1. Ba2MgGe2O7 (space group P-421m), gap: HSE06, wavelength: 193, thickness: 500: an independent-particle absorption spectrum (r2SCAN, shifted to HSE06's gap) calculated energy of the absorption threshold above the fundamental gap 0.19 eV, RI at 193 nm 2.05, birefringence Δn at 193 nm 0.099